DFT results

Formula & Symmetry & Method & Result \\
\hline
tantalum molybdenum sulfide (Ta$_{4}$MoS$_{8}$) & P6$_{3}$/mmc, No. 194 & DFT-r2SCAN & distance between the nearest tantalum and sulfur atoms 2.45 Å; distance between the nearest molybdenum and sulfur atoms 2.47 Å \\
Sr3La3Au4 & Amm2 & DFT-r2SCAN & distance between the nearest lanthanum and gold atoms 3.19 Å; shortest Au–Au distance 3.23 Å; distance between the nearest strontium and gold atoms 3.28 Å \\
Mg$_{2}$Ni$_{6}$BC & Fm$\bar{3}$m, No. 225 & DFT-r2SCAN & distance between the nearest nickel and carbon atoms 1.87 Å; distance between the nearest nickel and boron atoms 1.93 Å; distance between the nearest magnesium and nickel atoms 2.69 Å \\
Na2 Pb3 S6 U1 & C2/m, monoclinic & r2SCAN+rVV10 & distance between the nearest uranium and sulfur atoms 2.70 Å; distance between the nearest lead and sulfur atoms 2.87 Å; distance between the nearest sodium and sulfur atoms 2.89 Å \\
C$_{8}$H$_{16}$O$_{5}$Sn & C2/c, No. 15 & r2SCAN+rVV10 & distance between the nearest hydrogen and oxygen atoms 0.98 Å; distance between the nearest hydrogen and carbon atoms 1.09 Å; distance between the nearest carbon and oxygen atoms 1.25 Å; distance between the nearest tin and carbon atoms 2.14 Å \\
FeNi2Pt3 & Cmmm & DFT-r2SCAN & distance between the nearest iron and platinum atoms 2.61 Å; distance between the nearest nickel and platinum atoms 2.61 Å \\
intermetallic WPt$_{9}$Al$_{2}$ & P4/mmm, No. 123 & DFT-r2SCAN & distance between the nearest platinum and aluminum atoms 2.69 Å; shortest Pt–Pt distance 2.75 Å; distance between the nearest tungsten and platinum atoms 2.75 Å \\
intermetallic TmPdAl & Pnma, No. 62 & DFT-r2SCAN & distance between the nearest palladium and aluminum atoms 2.58 Å; distance between the nearest thulium and palladium atoms 2.80 Å \\
Li$_{2}$SnSe$_{3}$·7H$_{2}$O & P$\bar{1}$, No. 2 & r2SCAN+rVV10 & distance between the nearest oxygen and hydrogen atoms 0.97 Å; distance between the nearest lithium and oxygen atoms 1.89 Å; distance between the nearest hydrogen and selenium atoms 2.29 Å; distance between the nearest tin and selenium atoms 2.47 Å \\
C32H26N2O2S4 & P-1 & r2SCAN+rVV10 & distance between the nearest carbon and hydrogen atoms 1.08 Å; distance between the nearest carbon and oxygen atoms 1.22 Å; shortest C–C distance 1.36 Å; distance between the nearest carbon and nitrogen atoms 1.37 Å; distance between the nearest carbon and sulfur atoms 1.64 Å \\
intermetallic LiNbOsAl & F$\bar{4}$3m, No. 216 & DFT-r2SCAN & distance between the nearest lithium and aluminum atoms 2.66 Å; distance between the nearest lithium and niobium atoms 2.66 Å; distance between the nearest niobium and osmium atoms 2.66 Å \\
C$_{6}$H$_{8}$N$_{2}$O$_{4}$ & P2$_{1}$/c, No. 14 & r2SCAN+rVV10 & distance between the nearest hydrogen and oxygen atoms 1.03 Å; distance between the nearest carbon and hydrogen atoms 1.08 Å; distance between the nearest carbon and oxygen atoms 1.22 Å; distance between the nearest carbon and nitrogen atoms 1.33 Å \\
inverse Heusler Fe$_{2}$RhSi & - & DFT-r2SCAN & shortest Fe–Fe distance 2.50 Å; distance between the nearest iron and rhodium atoms 2.50 Å; distance between the nearest iron and silicon atoms 2.50 Å \\
intermetallic RhPt$_{2}$Sn$_{4}$ & R$\bar{3}$m, No. 166 & DFT-r2SCAN & distance between the nearest platinum and tin atoms 2.65 Å; distance between the nearest rhodium and tin atoms 2.74 Å \\
C$_{12}$H$_{18}$O$_{4}$ & Cc, No. 9 & r2SCAN+rVV10 & distance between the nearest hydrogen and oxygen atoms 0.99 Å; distance between the nearest carbon and hydrogen atoms 1.09 Å; distance between the nearest carbon and oxygen atoms 1.42 Å \\
sodium magnesium vanadium fluoride (NaMg$_{2}$VF$_{8}$) & Cmmm, No. 65 & r2SCAN+U & distance between the nearest vanadium and fluorine atoms 1.91 Å; distance between the nearest magnesium and fluorine atoms 1.96 Å; distance between the nearest sodium and fluorine atoms 2.14 Å \\
strontium lead bromide (SrPb$_{2}$Br$_{6}$) & R$\bar{3}$m, No. 166 & r2SCAN+rVV10 & distance between the nearest strontium and bromine atoms 3.03 Å; distance between the nearest lead and bromine atoms 3.05 Å \\
Na2AgUCl8 & P2/m & r2SCAN+U & distance between the nearest silver and chlorine atoms 2.41 Å; distance between the nearest uranium and chlorine atoms 2.53 Å; distance between the nearest sodium and chlorine atoms 2.68 Å \\
thallium indium chromium chloride (Tl$_{3}$InCr$_{2}$Cl$_{9}$) & P$\bar{3}$m1, No. 164 & r2SCAN+U+rVV10 & distance between the nearest chromium and chlorine atoms 2.46 Å; distance between the nearest indium and chlorine atoms 2.61 Å; distance between the nearest thallium and chlorine atoms 3.45 Å \\
Ba$_{3}$Ge$_{2}$Si & Pnma, No. 62 & DFT-r2SCAN & distance between the nearest germanium and silicon atoms 2.47 Å; distance between the nearest barium and silicon atoms 3.24 Å; distance between the nearest barium and germanium atoms 3.26 Å \\
LaZrGe3 & P63/mmc & DFT-r2SCAN & shortest Ge–Ge distance 2.52 Å; distance between the nearest zirconium and germanium atoms 2.74 Å; distance between the nearest lanthanum and germanium atoms 3.25 Å \\
RbSb$_{2}$S$_{4}$ & P$\bar{1}$, No. 2 & r2SCAN+rVV10 & shortest S–S distance 2.09 Å; distance between the nearest antimony and sulfur atoms 2.42 Å; distance between the nearest rubidium and sulfur atoms 3.36 Å \\
intermetallic V$_{2}$RuPt$_{2}$ & C2/m, No. 12 & DFT-r2SCAN & distance between the nearest vanadium and ruthenium atoms 2.62 Å; distance between the nearest vanadium and platinum atoms 2.64 Å \\
intermetallic Ca$_{2}$LaY & P4mm, No. 99 & DFT-r2SCAN & distance between the nearest lanthanum and yttrium atoms 3.63 Å; shortest Ca–Ca distance 3.76 Å \\
intermetallic Zn$_{2}$Ga$_{10}$Sn & Fmmm, No. 69 & DFT-r2SCAN & shortest Ga–Ga distance 2.52 Å; shortest Zn–Zn distance 2.52 Å; distance between the nearest zinc and tin atoms 3.20 Å \\
Cu$_{2}$GaAlO$_{2}$(AsO$_{4}$)$_{2}$ & P2$_{1}$, No. 4 & r2SCAN+U & distance between the nearest arsenic and oxygen atoms 1.68 Å; distance between the nearest aluminum and oxygen atoms 1.75 Å; distance between the nearest gallium and oxygen atoms 1.82 Å; distance between the nearest copper and oxygen atoms 1.94 Å \\
intermetallic Y$_{3}$Ag$_{2}$Zn$_{4}$ & C2/m, No. 12 & DFT-r2SCAN & shortest Zn–Zn distance 2.51 Å; distance between the nearest silver and zinc atoms 2.63 Å; distance between the nearest yttrium and zinc atoms 3.10 Å \\
Pt3CuAl2 & P4/mmm & DFT-r2SCAN & distance between the nearest platinum and aluminum atoms 2.57 Å; distance between the nearest platinum and copper atoms 2.69 Å \\
InTeI & P2$_{1}$/c, No. 14 & r2SCAN+rVV10 & distance between the nearest indium and iodine atoms 2.74 Å; distance between the nearest indium and tellurium atoms 2.80 Å \\
Lu6IO12 & R-3 & DFT-r2SCAN & distance between the nearest iodine and oxygen atoms 2.01 Å; distance between the nearest lutetium and oxygen atoms 2.15 Å \\
intermetallic Hf$_{3}$Ag$_{4}$ & I4/mmm, No. 139 & DFT-r2SCAN & shortest Ag–Ag distance 2.85 Å; distance between the nearest hafnium and silver atoms 2.90 Å \\
BaLuCuSe2S & Cmcm & DFT-r2SCAN & distance between the nearest copper and sulfur atoms 2.38 Å; distance between the nearest copper and selenium atoms 2.45 Å; distance between the nearest lutetium and sulfur atoms 2.69 Å; distance between the nearest barium and sulfur atoms 3.18 Å \\